DFT results

clean (111) surface of copper, reaction [C2H3O2]* + Ru(chd)(CO)3 → [C2H3O2]Ru(chd)(CO)2* + CO (Ru(chd)(CO)3 = tricarbonyl(1,3-cyclohexadiene)ruthenium) at a full inhibitor layer of acetic acid (bound by AcOH → C2H3O2* + ½ H2; 6.7 per nm²), less one molecule per cell,, cell footprint 1.48 nm² / r²SCAN+rVV10 (remark: an unconfirmed saddle) / reacting Ru-O distance at the transition state: 2.64 Å / reacting Ru-C distance at the transition state: 2.73 Å